Simulation summary

Q: What does WC give for Cu2SnP2Cl2 [Fmm2] (on the lattice of Cu2GeP2Cl2)?
A: The D(E) averaged from about 0.2 eV below to about 0.2 eV above EF is 0.345 states/eV per atom.

Q: What does PET-OMat-S (machine-learned potential) give for In5B2P4As3 [R3m] (remark: without LO-TO splitting)?
A: The maximum zone-center phonon frequency (no LO-TO splitting) is 602 1/cm.

Task: estimate the PET-OMAD-S (machine-learned potential) result for Pb3SnSeTe3 [P4/mmm] (+1% [110] uniaxial strain).
Answer: atomic volume 32.0 Å3/atom

Task: estimate the DFT-PBEsol result for Mg2SO [P4/mmm] ((001) in-plane biaxial strain of +0.5%).
Answer: a-axis lattice constant 3.418 Å, c-axis length 4.744 Å, crystal density 2.896 g/cm³, mean nearest-neighbour distance 2.372 Å, minimum first-shell coordination distance d_min of S 2.372 Å and longest S bond length in the first coordination shell 2.417 Å